At the r²SCAN level, an O atom (bonded to 2 In and 2 Zn; 3.89 Å from the defect) at interstitial H (charge +1; as a hydroxyl; nearest metals Zn at 2.2 Å, In at 2.5 Å, In at 2.6 Å, Ga at 2.6 Å and In at 2.7 Å) in amorphous-phase InGaZnO₄ (remark: such values missed their lab check; a learned potential made the glass) shows a quadrupole coupling C_Q of ¹⁷O of -1.67 MHz and a field-gradient asymmetry η of 0.51.